First-principles data

We ran derived from HSE06, and from the study of doping limits (r2SCAN+rVV10, against HSE06's band edges) on CdZn4Te4S (No. 44) and found that its span between the two doping limits is 2.39 eV.

When SrNiAl4 (No. 63) is calculated with r2SCAN, the shear modulus is 56 GPa and the Young's modulus is 133 GPa.

When antimony orthophosphate (No. 11) is calculated with r2SCAN+rVV10, the depth of the self-trapped hole's level is 1.60 eV and the hole self-trapping energy is 0.425 eV.

We ran r2SCAN+rVV10 on La5Bi4Se (No. 71) and found that its bulk modulus is 56 GPa.